Computed values

We ran r²SCAN+rVV10 on Ni2P2Se3S3 in P1 and found that its Ni RMS displacement per axis at 0 K is 0.047 angstrom, its P RMS displacement per axis at 0 K is 0.045 angstrom, its Se RMS displacement per axis at 0 K is 0.043 angstrom and its S RMS displacement per axis at 0 K is 0.052 angstrom.
When MgPd5P in P4/mmm is calculated with r2SCAN, the Mg RMS displacement per axis at 0 K is 0.056 angstrom, the Pd RMS displacement per axis at 0 K is 0.036 angstrom and the P RMS displacement per axis at 0 K is 0.046 angstrom.
When CsAlBP2O8(OH) in P21/c is calculated with r2SCAN, the Cs RMS displacement per axis at 0 K is 0.045 angstrom, the Al RMS displacement per axis at 0 K is 0.044 angstrom, the H RMS displacement per axis at 0 K is 0.147 angstrom, the B RMS displacement per axis at 0 K is 0.051 angstrom, the P RMS displacement per axis at 0 K is 0.039 angstrom and the O RMS displacement per axis at 0 K is 0.056 angstrom.
We ran r2SCAN on Ag6RuF12 in R-3 and found that its Ag RMS displacement per axis at 0 K is 0.050 angstrom, its Ru RMS displacement per axis at 0 K is 0.041 angstrom and its F RMS displacement per axis at 0 K is 0.077 angstrom.
When Mn2NiO8 in P-3 is calculated with r²SCAN+U+rVV10, the Ni RMS displacement per axis at 0 K is 0.043 angstrom, the Mn RMS displacement per axis at 0 K is 0.041 angstrom and the O RMS displacement per axis at 0 K is 0.066 angstrom.
We ran r2SCAN on VZn2N3 in Cmc21 and found that its Zn RMS displacement per axis at 0 K is 0.042 angstrom, its V RMS displacement per axis at 0 K is 0.036 angstrom and its N RMS displacement per axis at 0 K is 0.053 angstrom.
We ran r2SCAN on PtScTaO6 in P42nm and found that its Pt RMS displacement per axis at 0 K is 0.024 angstrom, its Sc RMS displacement per axis at 0 K is 0.041 angstrom, its Ta RMS displacement per axis at 0 K is 0.027 angstrom and its O RMS displacement per axis at 0 K is 0.053 angstrom.
When SrZnS2O8 in R-3 is calculated with r2SCAN, the Sr RMS displacement per axis at 0 K is 0.046 angstrom, the Zn RMS displacement per axis at 0 K is 0.044 angstrom, the S RMS displacement per axis at 0 K is 0.041 angstrom and the O RMS displacement per axis at 0 K is 0.060 angstrom.
When L12 Pd3Fe in Pm-3m is calculated with r2SCAN, the Fe RMS displacement per axis at 0 K is 0.044 angstrom and the Pd RMS displacement per axis at 0 K is 0.036 angstrom.
When V2Sr3O6 in P-1 is calculated with r²SCAN+U, the Sr RMS displacement per axis at 0 K is 0.038 angstrom, the V RMS displacement per axis at 0 K is 0.039 angstrom and the O RMS displacement per axis at 0 K is 0.058 angstrom.
We ran r2SCAN on EuLi2GeS4 in I-42m and found that its Li RMS displacement per axis at 0 K is 0.095 angstrom, its Eu RMS displacement per axis at 0 K is 0.040 angstrom, its Ge RMS displacement per axis at 0 K is 0.040 angstrom and its S RMS displacement per axis at 0 K is 0.054 angstrom.
When Zr5C4N in R-3m is calculated with r2SCAN, the Zr RMS displacement per axis at 0 K is 0.031 angstrom, the C RMS displacement per axis at 0 K is 0.052 angstrom and the N RMS displacement per axis at 0 K is 0.054 angstrom.
We ran r2SCAN on β-osmium tetraphosphide and found that its Os RMS displacement per axis at 0 K is 0.025 angstrom and its P RMS displacement per axis at 0 K is 0.041 angstrom.
When SrCu2(BO3)2 in I-42m is calculated with r2SCAN, the Sr RMS displacement per axis at 0 K is 0.042 angstrom, the Cu RMS displacement per axis at 0 K is 0.045 angstrom, the B RMS displacement per axis at 0 K is 0.055 angstrom and the O RMS displacement per axis at 0 K is 0.063 angstrom.
We ran r2SCAN on CrZn2N3 in Cmc21 and found that its Zn RMS displacement per axis at 0 K is 0.042 angstrom, its Cr RMS displacement per axis at 0 K is 0.036 angstrom and its N RMS displacement per axis at 0 K is 0.054 angstrom.
When Ca5Al2P6 in Pbam is calculated with r2SCAN, the Ca RMS displacement per axis at 0 K is 0.051 angstrom, the Al RMS displacement per axis at 0 K is 0.052 angstrom and the P RMS displacement per axis at 0 K is 0.051 angstrom.